[rev-vdW-DF2] (101) surface of α-cristobalite SiO₂ with 4.9 Q³ silanols/nm², band of the antisymmetric Si-O stretch of O bonded to two Si (one mode per cell) at the reacting site before the step O-SiMe3* + ZrCl4 → O-ZrCl3* + SiMe3Cl (earlier: SiMe3(NMe2) binds at O-H and loses NMe2 as HNMe2), 1.6 nm² surface cell (remark: not checked against measurements): infrared intensity (per cell, field normal to the surface) = 340 km/mol